We ran HSE on tetragonal Mg4AuGa (I422) (with the lattice vectors of Mg4CuGa) (remark: without LO-TO splitting) and found that its ω_max(Γ) is 276 cm-1.

We ran HSE on rhombohedral Pb4ZnS5 (R-3m) and found that its cell volume per atom is 24.3 Å³/atom.